Crystal; Space group; System; Method; Remark; Result
tetragonal barium silver antimonide BaAg₄Sb₂; P4₂/mnm; (100) face, 4.2 Å film; HSE; doubtful: it includes the strain energy of another functional's geometry; surface formation energy 0.6 J/m^2
triclinic Sn₃Si₅C₂Ge₆; P1; -; GGA-PBEsol; -; "a-axis length 3.851 angstrom; lattice parameter b 6.743 angstrom; c-axis length 12.69 angstrom"
monoclinic Sn₃Ge₇Si₂; C2; neutral Sn vacancy defect (next to 3 Ge and 1 Sn), 36-atom cell; optB88-vdW; -; density of states within about 0.4 eV of the Fermi energy 0.182 states/eV per atom
monoclinic vanadium niobium oxide VNbO₄; C2/m; (110) face, 11.0 Å film; PBEsol+DMFT; -; "largest screened d-shell local moment in the paramagnetic phase 1.945 Bohr magnetons; maximum instantaneous local moment of a d shell 2.148 Bohr magnetons"
orthorhombic scandium indium zinc selenide ScInZnSe₃; Cmcm; (110) face, 11.2 Å film; HISS; -; electron affinity (EA) 3.2 eV
monoclinic lithium barium zirconium sulfide Li₂Ba₂ZrS₅; C2/m; (010) face, 6.0 Å film; mTASK; -; computed E_g (direct) 1.374 eV
orthorhombic cesium palladium antimonide Cs₂PdSb₂; Cmcm; (010) face, 15.1 Å film; HISS; doubtful: the k-points may have missed a band edge, or a crossing of bands; computed E_g (direct) 1.732 eV
SrHSBr; P63mc; (11-20) surface, 7.0 Å film; rev-vdW-DF2; doubtful: it includes the strain energy of another functional's geometry; surface formation energy 0.4 J/m^2